First-principles data

Crystal & Space group & Case & Functional & Remark & Result \\
\hline
reaction Mn(CF$_{3}$)(CO)$_{5}$(g) + e⁻ → Mn(CF$_{3}$)(CO)$_{4}$⁻(g) + CO⁺(g) + e⁻ & - & - & r2SCAN-D4//ωB97X-D3(BJ) & not checked against measurements & thermochemical threshold energy at 0 K 12.71 eV \\
SiH$_{2}$Cl$_{2}$* → SiH$_{2}$Cl* + Cl* on a CoSi(100) slab (Co/Si-terminated) with a preadsorbed EtCp coverage of 1.9 nm⁻² & - & 1.56 nm² surface supercell & RPBE//rev-vdW-DF2 & the barrier may be too high, as the path starts above the reactants' lowest state; the clean surface's value is doubtful; the clean surface's cell may differ in width & energy of the transition state less that on the clean surface, both relative to the gas 0.31 eV \\
single Ca atom on freestanding 1T-PtSe$_{2}$ monolayer with one Se vacancy in the top Se layer & - & - & r2SCAN+rVV10 & not checked against measurements & barrier to pass through the sheet from where it lands (from above) 2.23 eV; barrier to pass through the sheet from where it lands (from below) 1.84 eV \\
WC & P-6m2 & O migration by the interstitial mechanism, in the fastest direction, nearly isotropic, under 1 bar of O2, as if the solution stayed dilute and no compound formed & r2SCAN+rVV10 + harmonic transition-state theory on rescaled r2SCAN geometries and vibrations & not checked against measurements; a lower path may have been missed & log10 of the permeability in atoms/(m s) (100 °C) -47.4; log10 of the permeability in atoms/(m s) (400 °C) -18.2; log10 of the permeability in atoms/(m s) (800 °C) -4.6 \\
MgZn$_{7}$Se$_{8}$ & F-43m & Sb$_{\mathrm{Zn}}$ center, alloy with ordered site occupancy, 4b crystallographic site with 4 adjacent selenium atoms, 2.47 Å away on average & r2SCAN with HSE06 band edges & the host's gap may be too narrow & transition level above valence band (+2/+1) 0.36 eV; transition level below conduction band (+2/+1) 2.13 eV; transition level above valence band (+1/0) 1.94 eV; transition level below conduction band (+1/0) 0.55 eV \\
TiSi & Pnma & neutral V$_{\mathrm{Ti}}$ center, chemical potentials bounded by the elemental phases or spontaneous vacancy formation, competing compounds not considered & RPBE on r2SCAN geometries & not checked against measurements & formation energy (Ti-rich) 3.09 eV; formation energy (Si-rich) 1.61 eV \\
the reaction Hf(cyclo[CCHCHCHCH])Cp(NH)Cl* → Hf(cyclo[CCHCHCHCH])Cp(NH)* + Cl* on Hf/N-terminated HfN(100) & - & - & rev-vdW-DF2 & this method missed its lab check & activation barrier from the adsorbed reactant 0.94 eV \\
amorphous-phase Ti$_{60}$Al$_{15}$C$_{25}$ & - & prepared by the melt-quenching technique & DFT (PBEsol) & some light atoms bonded to each other; a learned potential made the glass & density of states at the Fermi level 0.83 states/(eV atom) \\
zinc-blende GaP & F-43m & O on P's site next to Zn on Ga's site, charge -1, spin 1/2, about Cs symmetry, nucleus: P with 4 Ga at 2.35 to 2.38 Å, 2.38 Å from the atom with the most spin, mean of 2 alike & PBEsol on HSE06 geometries & this charge is never the stable one & net spin on the atom (in its Voronoi cell) 0.054 electrons \\
NH2 adsorbed on GaN(10-10), with one F on each top Ga and one H on each top N & - & coverage 1.01 per nm², intact & RPBE-D3//r2SCAN+rVV10 & not checked against measurements & adsorption energy (negative if bound) -0.53 eV \\
indium gallium oxide (amorphous, 1 In per 5 Ga) & - & Ga atom (bonded to 4 O at 1.81 to 1.90 Å) (the higher in coupling of 2 such), quenched, defect-free, sample ID 3 & LAK on r2SCAN geometries & such values missed their lab check; a learned potential made the glass; the sign means little, as η is near 1 & quadrupole coupling C_Q of ⁷¹Ga -17.2 MHz \\
zinc-blende ZnS & F-43m & Ru$_{\mathrm{i}}$ center, best-case growth conditions for incorporation, μ_Ru = 0 eV with the elemental standard state as zero & r2SCAN with HSE06 band edges & a lower state may be missing; not checked against measurements & formation energy with Fermi level at valence band top (charge +2) 0.76 eV; formation energy with Fermi level at valence band top (charge +1) 2.08 eV; formation energy with Fermi level at valence band top (charge 0) 4.17 eV; formation energy with Fermi level at valence band top (charge -1) 7.29 eV; formation energy with Fermi level at valence band top (charge -2) 10.61 eV; formation energy with Fermi level in mid gap 3.77 eV \\